DFT results

Crystal & System & Method & Remark & Result \\
\hline
interstitial H near the HfO2/GaN(0001) interface & 1.3 Å into the amorphous HfO2 from interface 1, the Ga face, (0001), of GaN against HfO2, bonded to 1 O at charge +1, bonded to 2 Hf at charge -1 & HISS & one site in one model; includes a wider rearrangement of the stack; not converged with the cell's size; the same calculation in HSE06 missed its lab check & transition level above valence band of GaN (+1/-1) 3.43 eV \\
P42/nmc tetragonal Hf0.5Zr0.5O2, Ca on 6.25% of cation sites, compensating O vacancies on 3.12% of O sites & clamped to the polar phase's (001) plane at 0% biaxial strain, in its own lowest orientation, one quasi-random Hf15Zr15Ca2O62 cell & r2SCAN+rVV10 & not checked against measurements; the tetragonal cell is distorted, and is tetragonal only on average & calculated band gap (counting any defect levels) 4.5 eV \\
low-density amorphous structure of InGaZnO4 at 5.24 grams per cubic centimetre & metal atom (of those within 4 Å) whose 1s level changes most at interstitial H (charge +1) & LAK on r2SCAN geometries & such values missed their lab check; a learned potential made the glass; some sites include a lasting rearrangement of the glass & size of the quadrupole coupling C_Q of ⁶⁷Zn (mean over 16 sites where that is Zn) 32.6 MHz; size of the quadrupole coupling C_Q of ⁶⁷Zn (lowest of 16 sites where that is Zn) 13.3 MHz; size of the quadrupole coupling C_Q of ⁶⁷Zn (highest of 16 sites where that is Zn) 51.8 MHz; scatter (1σ) of the size of the quadrupole coupling C_Q of ⁶⁷Zn (over 16 sites where that is Zn) 11.4 MHz; size of the quadrupole coupling C_Q of ⁶⁷Zn (mean over the 12 sites where it's bonded to 4 O) 27.0 MHz \\
amorphous-phase Ta3N5 & reaction Ta-N + HCl → Ta-Cl + H-N of one molecule with one Ta-N bond, at one 2 Å bond picked for a low transition state, with the attacked Ta bonded to 5 N, and the leaving N to 3 Ta at angles of 113° and 137° to the bond & PBE0-D3(BJ) on r2SCAN+rVV10 geometries & the same calculation in r2SCAN+rVV10 missed its lab check on reaction energies; a learned potential made the glass; other bonds change too; the search is unsure in glasses with a metal; the molecule splits at another bond first; the attacked bond doesn't fully break & reaction energy (from the free gas and the empty glass, negative if favourable) -0.50 eV \\